Simulation summary

compound & space group & case & functional & result \\
\hline
MgSeO4 & Cmcm & on the lattice of MnSeO4 & MACE-MPA-0 (machine-learned potential) & G$_{VRH}$ 28.83 GPa; VRH Young's modulus 68.43 GPa; VRH Poisson's ratio 0.187; polycrystalline P-wave velocity 4.793 km/s; isotropic aggregate V$_S$ 2.974 km/s; Θ$_D$ (elastic) 403.1 K \\
ordered Mg$_{0.75}$Zn$_{0.25}$F$_2$ & Immm & - & SevenNet-l3i5 (machine-learned potential) & G$_{VRH}$ 45.38 GPa; VRH Young's modulus 116.6 GPa; max. Γ phonon freq. (computed cell) 493.6 1/cm; relative energy vs. Cmmm ordering 1.468 meV per atom \\
PtAs2 & Pa-3 & - & DFT (PBEsol) & G$_{VRH}$ 91.45 GPa; VRH Young's modulus 229.5 GPa; elastic constant C$_{11}$ 325.0 GPa; elastic constant C$_{12}$ 71.58 GPa; elastic constant C$_{44}$ 73.35 GPa \\
InBSb$_2$ & P$\bar{4}$m2 & - & PET-MAD-S 1.6 (machine-learned potential) & G$_{VRH}$ 30.45 GPa; VRH Young's modulus 78.43 GPa; elastic constant C$_{11}$ 94.32 GPa; elastic constant C$_{12}$ 37.60 GPa; elastic constant C$_{13}$ 46.57 GPa; elastic constant C$_{33}$ 107.8 GPa \\